Computed values

Within r2SCAN+rVV10, V5O4(PO4)2 (space group P-1, no. 2) is found to have a formation energy from the elements of -2.60 eV per atom.
Within r2SCAN+rVV10, LiMo2O4 (space group C2/m, no. 12) is found to have a formation energy from the elements of -2.11 eV per atom.
Within HSE06+D3, cubic perovskite RbGeBr3 is found to have a formation energy from the elements of -1.16 eV per atom.
SrAu2O2 (space group I4_1/amd, no. 141) was studied in r2SCAN+rVV10, where its formation energy from the elements equals -1.25 eV per atom.